Relaxed structures from a DFT study of these cases:
- an O vacancy with added S near the interface of amorphous HfO2 on amorphous Al2O3
- an O vacancy near the interface of amorphous HfO2 on amorphous Al2O3

They can include metastable forms and reference structures, such as a clean host or a free molecule. Learned potentials proposed many of the starting structures, and made any amorphous part.

A periodic cell (Al52Hf40O157S, charge +1, net moment 1 μB), relaxed in r2SCAN:
250
Lattice="11 0 0 0 11 0 0 0 23.3476" pbc="T T T"
Al 7.751 5.775 0.01
O 0.74 4.559 0.157
Hf 0.012 6.587 0.273
Hf 1.169 9.559 0.359
O 2.407 0.208 0.514
Hf 4.685 2.311 0.47
O 9.661 3.109 0.547
O 3.812 5.465 0.544
O 6.96 7.25 0.663
Hf 8.15 1.863 0.821
Hf 4.457 10.037 1.025
Hf 7.958 8.949 1.102
O 9.828 8.12 1.161
O 1.408 7.71 1.437
O 4.337 7.836 1.406
O 8.5 10.977 1.445
O 7.488 5.012 1.622
O 0.968 1.971 1.67
Hf 5.407 5.826 1.876
O 6.219 9.82 1.899
O 4.379 1.117 2.02
O 5.072 3.753 1.981
O 10.214 5.656 2.066
Hf 0.056 3.782 2.157
O 0.673 10.017 2.303
O 7.047 1.782 2.626
Hf 2.294 0.753 2.745
O 3.268 9.912 2.653
O 1.672 4.422 3.014
Hf 10.717 8.293 3.031
Hf 2.895 7.963 3.171
O 8.419 9.077 3.17
Hf 8.465 5.298 3.376
O 3.942 6.275 3.394
Hf 7.348 10.904 3.395
O 9.539 3.489 3.536
O 6.596 6.495 3.511
Hf 5.283 2.612 3.682
O 1.186 7.16 3.928
O 3.452 1.831 4.119
O 9.457 7.018 4.151
O 7.071 3.971 4.337
O 1.252 0.846 4.44
O 8.972 0.551 4.458
O 4.505 4.225 4.596
Hf 2.61 5.088 4.583
Hf 7.534 7.982 4.743
O 6.388 9.762 4.807
O 10.806 9.123 4.932
Hf 8.396 2.49 5.018
O 3.291 8.474 5.032
O 6.462 1.544 5.133
Hf 10.758 0.061 5.435
O 1.872 3.478 5.548
Hf 5.787 5.575 5.491
O 7.843 6.016 5.599
O 5.822 7.561 5.907
O 10.21 5.094 6.046
Hf 10.767 7.183 5.98
O 4.19 0.221 6.059
Hf 2.628 1.573 6.07
O 10.34 2.039 6.139
Hf 4.696 9.266 6.112
O 1.51 6.011 6.162
O 8.584 8.609 6.269
O 3.961 5.658 6.672
O 4.309 2.757 6.779
O 1.413 10.998 6.81
O 8.231 3.196 6.863
Hf 0.746 4.147 7.063
Hf 5.643 1.243 7.217
O 6.399 4.955 7.343
Hf 8.524 5.159 7.32
O 1.068 8.191 7.325
O 7.739 0.848 7.444
O 9.913 10.621 7.407
Hf 7.925 9.855 7.59
O 5.894 10.157 7.74
Hf 2.686 6.944 7.761
O 9.766 6.913 7.787
O 1.729 2.472 7.855
Hf 9.474 1.754 7.994
O 3.774 8.691 7.959
Hf 4.76 4.165 8.159
Hf 0.672 9.921 8.333
O 10.137 3.812 8.426
O 1.753 5.229 8.489
O 3.875 0.852 8.596
O 5.929 2.564 8.817
O 0.058 0.843 9.334
O 8.319 5.581 9.341
O 4.29 5.895 9.348
O 8.402 9.227 9.373
Hf 4.297 10.112 9.521
Hf 2.151 1.664 9.675
O 2.097 10.36 9.72
Hf 9.417 7.331 9.796
O 8.872 2.067 9.893
O 3.722 3.458 9.862
O 0.045 8.602 9.897
O 5.773 8.571 10.05
O 2.376 7.219 10.075
Hf 9.348 4.019 10.314
Hf 2.501 5.081 10.347
O 5.892 0.13 10.441
O 1.261 3.547 10.509
Hf 5.369 2.146 10.805
Hf 4.491 7.318 10.844
O 10.376 5.852 10.919
Hf 7.252 9.674 11.083
O 3.577 1.205 11.156
S 6.982 4.224 11.159
Hf 10.18 0.899 11.254
O 3.593 9.088 11.29
O 8.28 7.779 11.449
Hf 1.479 8.953 11.367
O 1.17 1.39 11.682
O 8.365 0.178 11.788
O 10.112 2.94 11.892
O 3.395 5.822 12.142
O 10.954 10.104 12.088
Al 0.854 3.178 12.197
O 5.816 6.616 12.259
O 6.653 1.961 12.426
Al 10.669 6.13 12.645
Al 2.712 1.19 12.74
O 4.653 3.286 12.696
O 1.022 7.383 12.733
Al 5.132 5.01 12.874
Al 7.372 7.277 12.934
O 0.756 4.798 13.036
O 6.848 9.108 12.999
Al 8.105 1.341 13.292
O 2.087 10.446 13.281
O 2.074 2.803 13.448
O 8.971 6.022 13.369
O 4.232 0.688 13.624
O 9.908 0.903 13.567
Al 2.525 6.657 13.571
Al 5.463 1.957 13.846
Al 0.31 10.715 13.875
O 3.47 8.136 13.98
O 6.539 4.551 14.05
O 8.662 2.877 14.192
Al 8.264 4.571 14.232
Al 3.601 10.053 14.262
O 6.936 0.628 14.462
O 4.453 5.714 14.472
Al 6.764 9.889 14.602
Al 1.52 4.083 14.684
O 6.774 7.239 14.739
Al 10.221 2.167 14.92
O 0.801 1.16 15.036
Al 4.885 7.515 14.954
O 1.967 5.849 15.075
O 5.147 9.456 15.213
O 10.711 9.662 15.173
O 10.818 3.876 15.346
Al 5.396 4.527 15.392
O 5.195 2.751 15.528
O 8.098 9.281 15.636
O 3.119 10.856 15.801
O 8.416 5.187 15.913
Al 8.126 7.453 15.946
O 2.382 3.224 16.02
Al 2.191 1.368 16.064
O 9.908 7.139 16.154
O 9.528 1.269 16.276
Al 9.243 10.467 16.377
Al 10.229 5.236 16.474
Al 0.015 8.505 16.478
O 4.253 7.257 16.609
Al 2.298 6.307 16.813
O 5.855 4.961 17.032
O 1.593 7.975 17.142
Al 4.274 10.321 17.072
Al 5.507 2.308 17.26
O 0.706 5.594 17.379
O 7.22 2.891 17.466
Al 7.628 4.722 17.458
O 7.317 7.186 17.514
O 5.362 0.631 17.608
Al 8.504 1.703 17.61
O 10.316 9.74 17.62
O 7.995 0.031 17.669
O 2.518 1.566 17.773
Al 2.537 3.403 17.806
Al 5.543 7.565 17.784
O 3.166 5.187 17.927
O 9.586 4.445 18.009
O 5.43 9.271 17.975
O 2.894 10.102 18.246
O 4.391 3.162 18.455
Al 4.855 4.971 18.543
Al 6.687 10.372 18.631
Al 2.049 8.686 18.711
O 1.148 3.575 18.949
Al 0.155 5.079 19.052
O 9.161 2.086 19.175
O 7.617 5.196 19.182
O 5.264 6.6 19.2
Al 10.634 10.414 19.24
Al 2.63 0.547 19.293
Al 7.96 7.084 19.306
O 0.797 0.682 19.543
O 9.673 7.014 19.539
O 7.518 8.957 19.471
Al 8.811 3.88 19.652
O 0.632 9.039 19.701
O 2.997 7.957 19.986
O 6.655 0.471 20.138
O 1.051 6.293 20.057
Al 0.923 2.349 20.21
O 2.681 2.033 20.334
O 5.296 4.461 20.316
O 9.406 10.782 20.422
Al 8.24 1.29 20.544
Al 3.909 3.244 20.466
Al 10.95 7.628 20.508
O 10.268 4.26 20.586
O 3.724 10.696 20.582
Al 2.637 6.363 20.844
O 7.795 3.053 20.864
Al 5.737 6.13 20.983
O 7.23 7.085 21.027
O 2.923 4.591 21.18
Al 7.189 8.831 21.187
Al 3.93 8.947 21.162
Al 5.247 0.349 21.299
O 5.015 2.283 21.482
O 5.599 9.43 21.576
Al 6.359 3.515 21.667
O 4.334 7.004 21.717
O 0.448 2.447 21.935
O 0.057 8.156 22.224
Al 9.501 10.647 22.174
O 8.471 1.06 22.323
Al 10.36 3.904 22.387
O 6.409 5.133 22.4
O 8.315 9.348 22.46
O 1.973 6.455 22.557
O 9.412 5.571 22.754
O 3.102 8.962 22.844
O 0.053 10.986 22.892
Al 2.501 4.609 22.965
O 5.172 0.418 23.081
Al 1.334 1.594 23.279
O 2.817 2.846 23.271
O 6.609 2.764 23.321
Al 3.465 7.164 23.329

A periodic cell (Al52Hf40O157S, charge +3, net moment 1 μB), relaxed in r2SCAN:
250
Lattice="11 0 0 0 11 0 0 0 23.3476" pbc="T T T"
O 0.752 4.546 0.146
Hf 0.035 6.576 0.244
Hf 1.178 9.55 0.349
Hf 4.696 2.324 0.433
O 2.421 0.196 0.482
O 9.667 3.115 0.548
O 3.82 5.456 0.536
O 6.987 7.244 0.648
Hf 8.16 1.856 0.791
Hf 4.493 10.029 0.972
Hf 8.002 8.94 1.102
O 9.885 8.122 1.164
O 1.454 7.691 1.429
O 4.382 7.814 1.378
O 8.517 10.964 1.423
O 0.987 1.95 1.631
O 7.536 5.006 1.577
Hf 5.466 5.831 1.816
O 6.238 9.81 1.882
O 4.377 1.144 1.982
O 5.106 3.763 1.954
Hf 0.109 3.759 2.121
O 10.281 5.667 2.066
O 0.732 9.989 2.313
O 7.063 1.772 2.581
O 3.322 9.902 2.603
Hf 2.323 0.721 2.691
O 1.736 4.352 3.009
Hf 10.835 8.183 3.005
Hf 3 7.95 3.125
O 8.431 9.063 3.163
Hf 8.518 5.292 3.321
O 4.057 6.262 3.408
Hf 7.352 10.89 3.368
O 9.59 3.489 3.509
O 6.68 6.487 3.476
Hf 5.324 2.608 3.619
O 1.343 7.041 3.896
O 9.535 6.996 4.143
O 3.58 1.667 4.158
O 7.107 3.949 4.299
O 9.006 0.533 4.391
O 1.246 0.952 4.356
Hf 2.627 5.144 4.536
O 4.507 4.169 4.595
Hf 7.608 7.97 4.726
O 6.436 9.745 4.834
O 10.927 9.057 4.88
O 6.541 1.485 5.044
Hf 8.486 2.47 4.955
O 3.373 8.506 4.977
Hf 10.805 0.017 5.314
Hf 5.848 5.528 5.386
O 1.996 3.49 5.557
O 7.915 5.985 5.573
O 5.925 7.503 5.889
Hf 2.649 1.536 5.988
Hf 10.769 7.191 6.012
O 10.346 1.99 6.057
O 10.281 5.085 6.085
Hf 4.78 9.133 6.132
O 1.526 6.022 6.227
O 8.716 8.59 6.236
O 4.19 0.128 6.309
O 4.035 5.745 6.606
O 1.459 10.933 6.608
O 8.289 3.146 6.846
O 4.441 2.653 6.853
Hf 5.766 1.143 7.022
Hf 0.896 4.143 7.071
O 6.39 4.826 7.235
Hf 8.557 5.109 7.267
O 1.101 8.223 7.364
O 10.035 10.635 7.359
O 7.815 0.822 7.511
Hf 8.073 9.825 7.592
O 6.044 10.027 7.713
O 1.675 2.31 7.797
O 9.823 6.936 7.817
Hf 2.658 6.951 7.808
Hf 9.582 1.738 7.943
Hf 4.605 4.329 8.011
O 3.897 8.567 7.978
Hf 0.847 10.028 8.276
O 10.284 3.796 8.375
O 2.313 4.929 8.368
O 5.066 1.117 8.944
O 2.492 10.808 9.174
O 8.438 5.585 9.289
O 0.07 0.782 9.41
O 8.516 9.3 9.421
Hf 4.533 10.194 9.434
O 3.673 3.162 9.545
O 4.614 5.747 9.541
Hf 2.039 1.778 9.731
O 6.385 3.442 9.706
Hf 9.52 7.402 9.795
O 8.978 2.159 9.855
O 2.464 6.934 9.901
O 0.232 8.694 9.935
O 5.818 8.621 10.072
Hf 9.581 4.088 10.247
Hf 2.885 4.872 10.485
O 1.248 3.679 10.558
S 7.074 4.361 10.836
Hf 4.439 7.391 10.76
Hf 5.209 2.082 10.881
O 10.404 5.934 10.946
O 3.366 9.132 11.036
O 5.738 10.955 10.951
Hf 7.297 9.682 11.136
O 3.415 1.275 11.23
Hf 10.091 0.996 11.285
O 8.303 7.738 11.401
Hf 1.369 8.965 11.588
O 8.224 0.381 11.767
O 1.064 1.466 11.759
O 4.401 3.909 11.806
O 10.086 3.041 11.946
O 10.834 10.158 12.12
O 3.303 6.123 12.179
O 5.794 6.732 12.223
Al 0.834 3.27 12.252
O 6.321 2.071 12.671
Al 10.586 6.137 12.684
Al 2.582 1.204 12.816
Al 5.02 5.223 12.815
O 0.87 7.448 12.846
Al 7.384 7.271 12.911
O 7.058 9.091 13.04
O 0.724 4.867 13.11
Al 7.964 1.399 13.293
O 8.861 5.984 13.319
O 1.99 10.42 13.282
O 2.135 2.909 13.438
O 9.794 0.939 13.58
Al 2.398 6.699 13.629
O 4.085 0.691 13.715
O 6.413 4.563 13.894
Al 0.193 10.753 13.899
O 3.338 8.165 14.036
Al 5.512 1.568 14.177
O 8.531 2.884 14.223
Al 8.133 4.574 14.216
Al 3.502 10.014 14.318
O 6.934 0.509 14.528
O 4.384 5.721 14.47
Al 1.485 4.104 14.736
O 6.723 7.246 14.734
Al 6.789 9.743 14.652
Al 10.137 2.188 14.916
O 0.783 1.203 14.957
Al 4.815 7.527 14.964
O 1.92 5.857 15.127
O 5.115 9.426 15.11
O 10.653 9.683 15.194
O 10.759 3.87 15.339
Al 5.356 4.51 15.336
O 5.185 2.72 15.533
O 8.084 9.215 15.727
O 8.321 5.212 15.879
O 3.04 10.813 15.853
O 2.34 3.208 16.04
Al 8.088 7.381 15.957
Al 2.123 1.355 16.092
O 9.884 7.108 16.118
O 9.517 1.263 16.282
Al 9.206 10.456 16.409
Al 10.181 5.23 16.47
Al 10.966 8.494 16.488
O 4.223 7.263 16.622
Al 2.242 6.311 16.856
O 5.792 4.909 17
O 1.549 7.979 17.157
Al 4.187 10.365 17.169
Al 5.479 2.346 17.315
O 0.646 5.592 17.389
O 7.197 2.891 17.478
Al 7.578 4.735 17.464
O 7.278 7.128 17.52
O 5.309 0.662 17.59
Al 8.49 1.711 17.616
O 10.283 9.726 17.635
O 7.959 0.043 17.662
O 2.468 1.552 17.792
Al 2.49 3.396 17.831
Al 5.514 7.578 17.791
O 3.117 5.188 17.947
O 5.404 9.292 17.947
O 9.506 4.437 17.971
O 2.833 10.103 18.304
O 4.336 3.166 18.473
Al 4.81 4.98 18.541
Al 6.682 10.351 18.637
Al 2 8.673 18.735
O 1.087 3.576 18.937
Al 0.105 5.096 19.065
O 9.164 2.073 19.173
O 7.573 5.182 19.196
O 5.24 6.601 19.196
Al 10.607 10.406 19.249
Al 2.578 0.55 19.343
Al 7.939 7.053 19.314
O 9.662 6.961 19.517
O 7.487 8.924 19.46
O 0.755 0.679 19.567
Al 8.777 3.863 19.639
O 0.589 9.028 19.716
O 2.98 7.956 19.986
O 6.639 0.458 20.121
O 1.034 6.292 20.056
Al 0.867 2.36 20.203
O 2.634 2.048 20.344
O 5.274 4.46 20.31
O 9.365 10.755 20.41
Al 8.227 1.274 20.534
Al 3.88 3.243 20.469
Al 10.918 7.61 20.509
O 10.235 4.249 20.571
O 3.708 10.701 20.598
O 7.764 3.03 20.835
Al 2.624 6.361 20.835
Al 5.724 6.123 20.977
O 7.228 7.071 21.038
O 2.905 4.595 21.166
Al 7.183 8.82 21.192
Al 3.921 8.941 21.159
Al 5.241 0.35 21.288
O 4.999 2.278 21.464
Al 6.345 3.515 21.645
O 5.59 9.425 21.579
O 4.328 7.001 21.706
O 0.422 2.445 21.929
O 0.054 8.142 22.216
Al 9.502 10.636 22.164
O 8.48 1.054 22.305
Al 10.355 3.897 22.379
O 6.396 5.129 22.397
O 8.325 9.33 22.452
O 1.974 6.448 22.551
O 9.434 5.572 22.732
O 3.105 8.948 22.843
O 0.064 10.971 22.869
Al 2.509 4.602 22.952
O 5.208 0.431 23.067
Al 1.344 1.581 23.239
O 2.821 2.839 23.239
O 6.622 2.766 23.292
Al 7.768 5.782 23.306
Al 3.468 7.151 23.319

A periodic cell (Al52Hf40O157S), relaxed in r2SCAN:
250
Lattice="11 0 0 0 11 0 0 0 23.3476" pbc="T T T"
Al 7.78 5.761 0.009
Al 3.313 7.171 0.044
O 0.735 4.532 0.156
Hf 0.046 6.58 0.243
Hf 1.183 9.516 0.337
Hf 4.683 2.296 0.449
O 2.403 0.192 0.538
O 9.645 3.119 0.516
O 3.749 5.462 0.556
O 7.099 7.274 0.659
Hf 8.164 1.853 0.779
Hf 8.05 8.972 1.024
Hf 4.499 10.004 0.982
O 10.034 8.264 1.122
O 1.708 7.626 1.228
O 4.409 7.838 1.359
O 8.581 0.006 1.47
O 7.474 5.001 1.611
O 0.951 1.961 1.668
O 6.313 9.839 1.763
Hf 5.37 5.845 1.855
O 4.412 1.136 2.015
O 5.06 3.766 1.973
O 10.187 5.687 2.037
Hf 0.034 3.792 2.138
O 0.839 9.903 2.35
O 7.062 1.79 2.635
Hf 2.322 0.745 2.732
O 3.397 9.944 2.661
O 1.641 4.448 2.993
Hf 2.862 8.027 3.118
Hf 10.616 8.374 3.115
O 8.438 9.056 3.134
Hf 7.374 10.901 3.327
Hf 8.427 5.313 3.358
O 3.889 6.32 3.357
O 9.522 3.515 3.535
O 6.567 6.488 3.492
Hf 5.288 2.644 3.674
O 1.123 7.226 3.801
O 3.451 1.866 4.101
O 9.409 7.027 4.191
O 7.057 4.001 4.341
O 1.226 0.889 4.408
O 8.927 0.567 4.492
Hf 2.596 5.133 4.539
O 4.488 4.26 4.599
O 6.272 9.768 4.627
Hf 7.448 7.994 4.724
Hf 8.36 2.527 5.039
O 3.203 8.55 5.006
O 10.75 9.183 4.984
O 6.439 1.617 5.228
Hf 10.737 0.142 5.461
O 1.856 3.528 5.509
Hf 5.734 5.583 5.593
O 7.761 6.073 5.665
O 5.713 7.59 5.846
Hf 2.611 1.644 6.043
Hf 10.734 7.23 6.008
Hf 4.651 9.349 6.024
O 4.185 0.321 6.074
O 10.166 5.172 6.061
O 1.495 6.089 6.092
O 10.264 2.086 6.171
O 8.433 8.768 6.213
O 3.898 5.665 6.728
O 1.418 0.068 6.783
O 4.274 2.845 6.89
O 8.159 3.255 6.875
Hf 0.723 4.218 7.016
Hf 5.616 1.346 7.293
O 1.023 8.252 7.348
Hf 8.472 5.203 7.364
O 9.906 10.707 7.4
O 6.331 5.031 7.468
Hf 7.921 9.976 7.623
O 7.705 0.979 7.726
O 9.655 7.054 7.737
O 5.89 10.211 7.656
O 1.635 2.507 7.808
Hf 2.657 7.005 7.773
O 3.769 8.745 7.898
Hf 9.486 1.861 8.086
O 10.121 3.877 8.323
Hf 4.657 4.235 8.335
Hf 0.692 10.014 8.343
O 1.477 5.423 8.493
O 3.918 0.876 8.605
O 5.847 2.703 9.01
O 0.038 0.892 9.326
O 4.095 5.988 9.341
O 8.44 5.602 9.398
O 8.435 9.357 9.379
Hf 4.359 10.07 9.473
Hf 2.276 1.725 9.597
O 3.129 3.629 9.726
O 2.166 10.427 9.698
Hf 9.472 7.48 9.758
O 0.012 8.838 9.926
O 2.277 7.382 10.043
O 5.79 8.532 10.034
O 9.057 2.339 10.117
Hf 9.658 4.283 10.304
O 5.98 0.081 10.368
Hf 2.091 5.296 10.414
O 0.647 3.802 10.68
O 10.625 6.195 10.872
Hf 4.471 7.291 10.875
Hf 5.608 2.125 11.009
Hf 7.273 9.681 11.088
O 3.767 1.413 11.197
O 3.65 9.111 11.248
Hf 10.277 0.919 11.284
O 8.258 7.803 11.315
Hf 1.531 9.033 11.385
O 1.359 1.526 11.494
O 5.206 3.936 11.593
O 8.444 0.213 11.895
O 3.257 5.933 12.098
O 5.881 6.637 12.238
O 10.962 10.244 12.162
Al 0.825 3.184 12.354
S 8.474 4.828 12.351
Al 2.759 1.206 12.693
O 1.002 7.497 12.688
O 6.534 1.768 12.8
O 10.388 2.238 12.822
Al 10.514 6.341 12.752
Al 5.269 5.088 12.864
Al 7.499 7.314 12.892
O 6.895 9.108 12.978
O 0.693 4.915 13.08
O 2.159 10.41 13.106
O 2.254 2.935 13.38
Al 2.377 6.68 13.538
Al 8.088 0.926 13.554
O 4.176 0.642 13.688
O 9.117 7.097 13.774
O 3.442 8.073 13.941
Al 0.352 10.492 13.968
O 6.338 4.228 14.111
Al 5.608 1.405 14.293
Al 8.052 4.044 14.336
Al 3.526 9.954 14.252
O 9.586 0.131 14.412
O 4.437 5.602 14.426
O 8.5 2.405 14.539
O 6.872 0.23 14.725
Al 1.522 4.109 14.701
O 6.666 7.341 14.734
Al 6.777 9.434 14.738
O 0.897 1.07 14.841
Al 10.266 1.99 14.904
Al 4.798 7.401 14.939
O 0.455 9.133 14.989
O 1.996 5.839 15.087
O 5.049 9.352 15.246
O 10.823 3.762 15.282
Al 5.203 4.33 15.432
Al 8.393 7.254 15.6
O 5.153 2.525 15.665
O 8.248 9.101 15.697
O 8.415 5.074 15.756
O 3.104 10.788 15.797
Al 2.198 1.304 16.027
O 2.399 3.181 15.991
Al 9.21 10.577 16.235
O 10.037 6.948 16.288
Al 10.279 5.105 16.435
Al 0.112 8.363 16.46
O 9.894 1.368 16.554
O 4.237 7.117 16.601
Al 2.348 6.22 16.846
O 5.792 4.853 17.006
Al 4.314 10.19 17.01
O 0.798 5.354 17.338
O 1.63 7.812 17.254
Al 5.574 2.219 17.411
Al 7.612 4.874 17.414
O 7.407 6.913 17.399
O 10.384 9.765 17.395
O 7.259 2.892 17.509
O 8.017 0.11 17.567
Al 8.629 1.781 17.628
O 5.368 0.52 17.658
O 2.516 1.525 17.742
Al 5.636 7.427 17.675
Al 2.47 3.358 17.8
O 5.55 9.149 17.831
O 9.55 4.453 17.978
O 3.197 5.078 17.966
O 2.959 10.021 18.222
O 4.429 3.072 18.545
Al 6.729 10.341 18.521
Al 4.885 4.9 18.576
Al 2.081 8.633 18.719
O 1.116 3.484 18.985
Al 0.153 5.016 19.034
Al 10.632 10.378 19.072
O 9.21 2.104 19.235
O 7.58 5.158 19.201
O 5.288 6.566 19.159
Al 2.671 0.48 19.252
Al 7.982 7.03 19.251
O 7.568 8.918 19.37
O 0.833 0.588 19.504
O 9.681 6.954 19.531
Al 8.776 3.877 19.643
O 0.595 8.995 19.597
O 1.082 6.253 19.975
O 2.999 7.93 20.013
O 6.694 0.418 20.1
Al 0.932 2.231 20.201
O 2.69 1.947 20.337
O 9.435 10.761 20.32
Al 3.907 3.182 20.444
O 5.287 4.46 20.357
Al 10.978 7.584 20.448
Al 8.246 1.28 20.522
O 3.77 10.638 20.545
O 10.228 4.293 20.579
Al 2.654 6.31 20.806
O 7.774 3.031 20.87
Al 5.737 6.143 20.983
O 7.235 7.09 20.983
Al 7.237 8.834 21.1
O 2.921 4.529 21.153
Al 3.973 8.892 21.166
Al 5.274 0.314 21.26
O 5.034 2.253 21.462
O 5.648 9.403 21.561
Al 6.346 3.526 21.659
O 4.319 6.981 21.741
O 0.439 2.423 21.915
Al 9.575 10.628 22.06
O 0.097 8.129 22.165
O 8.519 1.023 22.295
Al 10.367 3.901 22.349
O 6.423 5.145 22.411
O 8.381 9.341 22.384
O 1.933 6.375 22.466
O 9.438 5.588 22.747
O 3.11 8.98 22.814
Al 2.493 4.58 22.931
O 0.087 10.967 22.862
O 5.162 0.408 23.046
Al 1.328 1.572 23.274
O 2.809 2.817 23.261
O 6.607 2.754 23.315
